1. W(411) surface [Im-3m, No. 229], stepped surface with (211) terraces, unreconstructed: r²SCAN+rVV10 on rescaled PBEsol geometries (remark: not checked against measurements) surface formation energy 4.42 J m⁻² [measured: W (Im-3m): mean surface energy 2.9 J/m² (crystal-vapour)]